Simulation summary

[DFT (r2SCAN)] beta-Ga2O3 (space group C2/m), iridium-for-gallium substitution, oct. Ga site, charge state 0: radial distance R of the 4 nearest O atoms from Ir = 2.05 Å, spring constant along the Ir–O axis for each of the 4 nearest O atoms = 11.5 eV/Å², Ir–O distance (5th to 6th nearest O atoms) = 2.08 Å, radial spring constant between iridium and the 5th to 6th closest oxygen atoms = 9.0 eV/Å²